DFT results

With r2SCAN+rVV10, we obtain for LiAcNI in R3m an electron band mass of 0.31 m₀.